First-principles data

1. MgO (space group #225), Ti_{Mg}–Hᵢ complex, charge 0, spin 1/2, about Cs symmetry, nucleus: Ti with 1 H at 1.62 Å and 6 O at 2.15 to 2.18 Å, part of the defect and with the most spin: DD-PBE0 on HSE06 geometries (remark: transition-metal guests' couplings missed their lab check; the orbital term is left out, and may be large) ⁴⁷Ti anisotropic hyperfine coupling b (A∥ = a + 2b) 16.7 MHz